DFT results

Ti₂Mo₂SeTe₇ (P3m1); rev-vdW-DF2; formation energy: -0.5 eV/atom
Ni₄AlAs₃ (nickel aluminum arsenide) (P3̄m1), ordering with P3̄m1 symmetry, 12% of pairs unlike; SevenNet-0 (machine-learned potential); formation energy: -0.3 eV/atom
Sn₂Zn₃SeTe₄ (Cm); DFT-PBE (remark: doubtful: it includes the strain energy of another functional's geometry); formation energy: -0.3 eV/atom
Cd₇ZnTe₈ (cadmium zinc telluride) (P3m1); PBE+D3(BJ) (remark: doubtful: it includes the strain energy of another functional's geometry); formation energy: -0.5 eV/atom
CuAu-ordered GaAlN2 (P-4m2); DFT-PBE; formation energy: -0.9 eV/atom
Mg₅ZnSe₆ (magnesium zinc selenide) (R3); DFT-PBE; formation energy: -1.2 eV/atom
InScSe₃ (indium scandium selenide) (P6₃/mmc); DFT-PBE (remark: doubtful: it includes the strain energy of another functional's geometry); formation energy: -1.0 eV/atom
intermetallic VCr₂ (P3̄m1); RPBE (remark: doubtful: it includes the strain energy of another functional's geometry); formation energy: 0.4 eV/atom
Ti2CoCu (P4mm); AM05; formation energy: -0.1 eV/atom
Cd3SSe2 (I4/mmm); r²SCAN+rVV10 (remark: doubtful: it includes the strain energy of another functional's geometry); formation energy: -0.7 eV/atom
Nb3Zn (Pmm2); SevenNet-l3i5 (machine-learned potential); formation energy: 0.1 eV/atom
Bi₂InN₃ (bismuth indium nitride) (P3̄m1); DFT (LDA) (remark: doubtful: it includes the strain energy of another functional's geometry); formation energy: 0.5 eV/atom
Cs2InCoF6 (Fm-3m); DFT-PBEsol; formation energy: -2.3 eV/atom
FePO4 (P6422); revTPSS (remark: not the ground state; doubtful: it includes the strain energy of another functional's geometry); formation energy: -1.8 eV/atom [experiment: FePO4 (heterosite, Pnma): formation enthalpy -299.6 kcal/mol]
27R-SiC (R3m); PBE+D3; formation energy: -0.3 eV/atom [experiment: SiC (cubic, beta, F-43m): formation enthalpy -65.3 kJ/mol (298.15 K)]
IrCu3 (I4/mmm); DFT-r2SCAN (remark: doubtful: it includes the strain energy of another functional's geometry); formation energy: 0.1 eV/atom
GeZrSi₂O₈ (I4̄); MACE-MPA-0 (machine-learned potential); formation energy: -2.6 eV/atom
BaSrPd4Sb4 (C2/m); DFT-PBEsol (remark: doubtful: it includes the strain energy of another functional's geometry); formation energy: -0.8 eV/atom
PbZrO₃ (lead zirconium oxide) (P4mm); DFT-PBEsol; formation energy: -2.5 eV/atom
IrOTe (P3m1); MACE-MPA-0 (machine-learned potential); formation energy: -0.2 eV/atom
LaSi₂TaO₈ (I4̄); DFT-PBE; formation energy: -2.8 eV/atom
SbInSeTe₂, nanosheet; PET-OMAD-S (machine-learned potential); formation energy: -0.2 eV/atom
CdZnIn₄O₈ (cadmium zinc indium oxide) (F4̄3m); DFT-PBEsol; formation energy: -1.6 eV/atom
Ba₂AlNbO₆ (barium aluminum niobium oxide) (P4/mmm); DFT-r2SCAN (remark: doubtful: it includes the strain energy of another functional's geometry); formation energy: -3.1 eV/atom